Simulation summary

Calculations on a 2D sheet of Bi$_{3}$Sb$_{3}$Se$_{3}$TeS$_{5}$ with PET-OMat-S (machine-learned potential) (remark: doubtful: the cell and its end members may not have kept one structure) yield an alloy formation energy referenced to the corresponding BiSbSeTe$_{2}$ and BiSbSeS$_{2}$ sheets of -3.628 meV per atom.
Calculations on a 2D sheet of Bi$_{3}$Sb$_{3}$Se$_{3}$Te$_{5}$S with DFT (r2SCAN) (remark: doubtful: it includes the strain energy of another functional's geometry) yield an alloy formation energy referenced to the corresponding BiSbSeTe$_{2}$ and BiSbSeS$_{2}$ sheets of -3.308 meV per atom.
With hybrid DFT (HSE06), we obtain for a 2D sheet of Bi$_{3}$Sb$_{3}$Se$_{3}$Te$_{2}$S$_{4}$ (remark: doubtful: it includes the strain energy of another functional's geometry) an alloy formation energy referenced to the corresponding BiSbSeTe$_{2}$ and BiSbSeS$_{2}$ sheets of 1.660 meV per atom.